F/a-HfO2 at 6.7 F atoms nm⁻², surface Hf atom (bonded to 6 O, and to F of the adsorbate; 3.7 Å below the adsorbate-free surface's top heavy atom) beside intact adsorbed SiF4, adsorption density 0.84 nm⁻²
functional: r2SCAN on r2SCAN+rVV10 geometries
remark: one small patch, and a learned potential made the glass; the surface is metastable, as it has a lower form; a bond of the surface opens
Bader charge on Hf in the ground state: 2.64 e
Q_Bader of Hf (final state, incl. core-hole charge): 2.79 e